With r²SCAN, we obtain for wurtzite AlN alloyed with Zn and Hf at 25% and 25% of the cation sites, respectively (0 GPa, Al24Zn12Hf12N48 quasirandom supercell, single configuration) a piezoelectrically stiffened longitudinal sound velocity along the c axis of 6.38 km/s.